Computed values

Compound, Space group, Case, Method, Result
O6Ta2Ti, #136, "neutral Va_{Ta}, calculated in a cell of 36 atoms", TM, density of states within about 0.4 eV of the Fermi level 0.276 states/eV per atom; spin polarisation near the Fermi level 34.98 %; net spin moment of the cell 2.863 μB; largest spin moment on one atom 0.719 μB
Al5Rh, #140, "Cd_{Al} (2-fold site), 1/20 substitution", DFT-r2SCAN, density of states within about 0.4 eV of the Fermi level 0.328 states/eV per atom
NbW2S3Se3, P3m1, -, HSE06+D3(BJ), density of states within about 0.4 eV of the Fermi level 0.212 states/eV per atom
Nb3Ru, #225, "Ti_{Nb} (next to 8 Nb), 1/24 substitution", DFT-PBEsol, density of states within about 0.4 eV of the Fermi level 0.636 states/eV per atom